Calculations on substitutional Hg on the Ag site (HgAg) in orthorhombic Ca5Ag2Cd (Fmmm, No. 69) (on 1 of 8 sublattice sites) with optB88-vdW (remark: doubtful: it includes the strain energy of another functional's geometry) yield a ΔE_sub of -0.54 eV. Calculations on substitutional Sc on the Ca site (ScCa) in tetragonal Ca2LaIn9 (P4/mmm, No. 123) (on 1 of 4 sublattice sites) with WC (remark: doubtful: it includes the strain energy of another functional's geometry) yield a ΔE_sub of 0.13 eV. With HSE, we obtain for substitutional Si on the Bi site (SiBi) (next to 6 Cu) in trigonal AuCu5Sn4Bi2 (P3m1, No. 156) (on 1 of 6 sublattice sites) a ΔE_sub of 0.64 eV. Calculations on substitutional S on the P site (SP) in rock-salt indium(III) phosphide (Fm-3m, No. 225) (on 1 of 16 sublattice sites) with r²SCAN yield a ΔE_sub of -1.62 eV.